{"compound": "RaF₂", "space_group": "Fm3̄m, cubic", "system": "(311)-oriented surface, slab thickness = 9.5 Å", "method": "HSE06 hybrid DFT", "mean nearest-neighbour distance [Å]": 2.590, "slab thickness d between the centres of the outermost atoms [Å]": 8.308, "smallest interatomic separation [Å]": 2.488}
{"compound": "Y3Ag3Ga8", "space_group": "C2/m", "system": "Sc substituting for Y (17-fold site), 1 in 6", "method": "r2SCAN meta-GGA", "substitution energy E_sub [eV]": 0.6}
{"compound": "TiTaAlN", "space_group": "P-6m2", "method": "r2SCAN meta-GGA", "volume [Å³ per atom]": 13}
{"compound": "TiS", "space_group": "P6̄m2, hexagonal", "system": "N_S, 1-in-18 replacement", "method": "DFT (PBEsol)", "substitution energy E_sub [eV]": 1.4}
{"compound": "Ru₁₂W", "space_group": "Im3̄, cubic", "system": "Au_Ru, 1-in-24 replacement", "method": "LAK", "remark": "doubtful: it includes the strain energy of another functional's geometry", "substitution energy E_sub [eV]": 0.7}
{"compound": "Zr₅Te₄", "space_group": "I4/m, tetragonal", "system": "Ti_Zr (7-fold site), 1-in-15 replacement", "method": "BEEF-vdW", "remark": "doubtful: it includes the strain energy of another functional's geometry", "substitution energy E_sub [eV]": 0.5}
{"compound": "TaVCSi", "space_group": "P3̄m1, trigonal", "system": "neutral Va_Ta, 32-site supercell", "method": "r2SCAN meta-GGA", "mean radial shift ⟨Δr⟩ of the defect's first neighbours (negative if inward) [Å]": -0.007, "largest host-atom relaxation distance [Å]": 0.147}
{"compound": "NiFeCaAs₂", "space_group": "I4̄m2, tetragonal", "system": "(100)-oriented surface, slab thickness = 7.9 Å", "method": "DFT-LDA", "remark": "not the ground state; doubtful: it includes the strain energy of another functional's geometry", "surface energy per unit area [J/m²]": 1.4}
{"compound": "Ti6Al7", "space_group": "R-3m", "system": "Ga substituting for Al (6-fold site), 1 in 28", "method": "HSE06 hybrid DFT", "remark": "doubtful: it includes the strain energy of another functional's geometry", "substitution energy E_sub [eV]": 0.0}
{"compound": "Ni₂Si", "space_group": "Pnma, orthorhombic", "system": "Pt_Ni (site 1 of 2), 1-in-16 replacement", "method": "r2SCAN meta-GGA", "substitution energy E_sub [eV]": 0.1}
{"compound": "Ti₂GeN", "space_group": "R3̄m, rhombohedral", "system": "neutral v_Ti, 28-site supercell", "method": "r2SCAN meta-GGA", "DOS within ~0.4 eV of EF [states/eV per atom]": 0.560}
{"compound": "FeRh2Co", "space_group": "I-4m2", "system": "(100) surface, 7.3 Å film", "method": "r2SCAN meta-GGA", "DOS within ~0.2 eV of EF [states/eV per atom]": 0.985, "spin polarization around the Fermi energy [%]": -31.68, "largest single-site spin moment (m_max) [μB]": 3.282}
{"compound": "CuRuCaSi₂", "space_group": "I4̄m2, tetragonal", "method": "HSE03", "DOS within ~0.2 eV of EF [states/eV per atom]": 0.467}
{"compound": "Pd4Au3", "space_group": "Immm", "system": "(110) surface, 11.4 Å film", "method": "r2SCAN meta-GGA", "WF [eV]": 5.4}
{"compound": "Sn₂Ag₄Ba₃", "space_group": "C2/m, monoclinic", "system": "(010)-oriented surface, slab thickness = 7.2 Å", "method": "DFT-LDA", "WF [eV]": 2.9}
{"compound": "Zn₂CdMg₃Se₆", "space_group": "Cm, monoclinic", "system": "neutral v_Mg (site 3 of 3), 36-atom supercell, elemental reference states", "method": "SevenNet-l3i5 (machine-learned potential)", "ΔEf [eV]": 4.1}
{"compound": "Ag₂SiTe₃", "space_group": "Cmc2₁, orthorhombic", "method": "r2SCAN meta-GGA", "average electron effective mass [m₀]": 0.13}
{"compound": "FeCuO", "space_group": "P4/nmm", "system": "(110) surface, 8.0 Å film", "method": "PBEsol+DMFT", "remark": "not the ground state", "maximum dynamically screened moment of a d shell in the paramagnetic state [μB]": 3.805, "maximum short-time (τ = 0) d-shell moment [μB]": 3.853}
{"compound": "TlCaSbCl₆", "space_group": "P312, trigonal", "system": "(112̄0)-oriented surface, slab thickness = 3.5 Å", "method": "HSEsol", "calculated minimum direct energy gap [eV]": 3.256}
{"compound": "ZnGePAs", "space_group": "Cc", "system": "(010) surface, 15.7 Å film", "method": "r2SCAN meta-GGA", "ionization potential [eV]": 5.3}
{"compound": "PuRb₂O₂Cl₄", "space_group": "C2/m, monoclinic", "system": "N_O, doped with 12.5% nitrogen", "method": "DFT (PBEsol)", "calculated largest energy gap near the Fermi level [eV]": 0.331, "calculated HOMO-LUMO gap [eV]": 0.032}
{"compound": "NiRhTi₂Sb₂", "space_group": "R3m, rhombohedral", "system": "P_Sb (next to 3 Ni, 1 Rh and 6 Ti), 1-in-8 replacement", "method": "HSE06 hybrid DFT", "remark": "doubtful: the cells may be in different spin or electronic states, so their differences needn't come from the stated change", "DOS within ~0.4 eV of EF [states/eV per atom]": 0.404}
{"compound": "Co₂B", "space_group": "I4/mmm, tetragonal", "method": "r2SCAN meta-GGA", "elastic Debye temperature θD [K]": 432.5}
{"compound": "TiZrO₄", "space_group": "Pmn2₁, orthorhombic", "method": "WC", "remark": "doubtful: it includes the strain energy of another functional's geometry", "enthalpy of formation [eV/atom]": -3.2, "experimental value": "TiZrO4 (Pbcn): formation enthalpy = -2024.1 kJ/mol, or -3.4964 eV/atom (298 K)"}
{"compound": "Fe₂ScBa₃O₉", "space_group": "P3̄m1, trigonal", "system": "neutral Sc_Ba (site 2 of 2), 30-site supercell", "method": "r2SCAN meta-GGA", "mean radial shift ⟨Δr⟩ of the defect's first neighbours (negative if inward) [Å]": -0.015, "largest host-atom relaxation distance [Å]": 0.698}
{"compound": "BiSn₅Mg₆", "space_group": "C2/m, monoclinic", "system": "Ge_Sn (site 3 of 3), 1-in-10 replacement", "method": "HSE06 hybrid DFT", "DOS within ~0.4 eV of EF [states/eV per atom]": 0.359}
{"compound": "Zr2SiGeO8", "space_group": "I-4m2", "method": "WC", "remark": "doubtful: it includes the strain energy of another functional's geometry", "enthalpy of formation [eV/atom]": -2.9}
{"compound": "Zn₃CdS₂Te₂", "space_group": "R3m, rhombohedral", "system": "Ga_Zn (next to 1 S and 3 Te), 1-in-12 replacement", "method": "HSE06 hybrid DFT", "calculated largest energy gap near the Fermi level [eV]": 0.526, "calculated HOMO-LUMO gap [eV]": 0.000}
{"compound": "Zn₂LaBaSi₂", "space_group": "P3̄m1, trigonal", "method": "r2SCAN meta-GGA", "DOS within ~0.4 eV of EF [states/eV per atom]": 0.472}
{"compound": "LaIrSn", "space_group": "P31m", "system": "In substituting for Sn, 1 in 9", "method": "DFT (PBEsol)", "substitution energy E_sub [eV]": 0.5}
{"compound": "Al₃Sc₄N₇", "space_group": "R3m, rhombohedral", "method": "r²SCAN+D3(BJ)", "enthalpy of formation [eV/atom]": -1.9}
{"compound": "RbTlS", "space_group": "C2/m", "system": "(110) surface, 4.2 Å film", "method": "PET-OMat-S+D3(BJ) (machine-learned potential)", "surface energy per unit area [J/m²]": 0.2}